Computed values

formula & space group & system & theory & result \\
\hline
CsCu$_2$AsO$_4$ & No. 140 & - & DFT (r2SCAN) & total magnetic moment per atom 0.00 μB/atom \\
K$_2$SnSe$_3$ & No. 2 & - & hybrid DFT (HSE06) & E$_f$ -0.99 eV/atom \\
TiMo$_6$Mn & No. 139 & - & DFT (r2SCAN) & ρ 9.25 g/cm³; ΔE vs. competing phases 95 meV atom⁻¹; cohesive energy of the solid 5.21 eV/atom; electronic density of states at the Fermi level N(E$_F$) 0.79 per eV per atom \\
La$_3$Pt$_4$Ge$_4$ & No. 71 & - & DFT (r2SCAN) & cell volume per atom 21.6 A^3/atom \\
CoO(OH)·H$_2$O & No. 1 & spin polarization neglected & r2SCAN+rVV10 & cell volume per atom 6.9 A^3/atom \\
Fe$_2$OBr$_4$ & No. 1 & - & DFT-PBE & ρ 2.53 g/cm³; ΔE vs. competing phases 23 meV atom⁻¹; cohesive energy of the solid 3.29 eV/atom \\
cesium cerium fluoride (Cs2CeF6) & Fm-3m & - & DFT (r2SCAN) & total magnetic moment per atom 0.00 μB/atom \\
Lu$_6$Ni$_9$Zn$_{14}$ & No. 225 & - & DFT (r2SCAN) & ρ 9.61 g/cm³; ΔE vs. competing phases 23 meV atom⁻¹; cohesive energy of the solid 3.44 eV/atom; electronic density of states at the Fermi level N(E$_F$) 0.51 per eV per atom \\